Computed values

The recoil ejection of AsS from the surface of GaAs(100)-(2×2), ending in As-S pairs (kick along the outward normal to the group AsS as a whole with ligands that it shared with its neighbours, which has 2 As-Ga and 2 S-Ga bonds to the surface and whose As is outermost, 1.28 nm² cell at 0 K, one trajectory after a recoil of 7.787 eV) was studied in r2SCAN molecular dynamics, where its kinetic energy of the AsS along the normal (at 15.08 fs) equals 6.58 eV, its kinetic energy of the AsS along the normal (at 31.75 fs) equals 4.32 eV, its kinetic energy of the AsS along the normal (at 52.81 fs) equals 2.36 eV, its kinetic energy of the AsS along the normal (at 78.18 fs) equals 1.47 eV, its kinetic energy of the AsS along the normal (at 112.15 fs) equals 0.98 eV and its kinetic energy of the AsS along the normal (at 150.37 fs) equals 0.78 eV.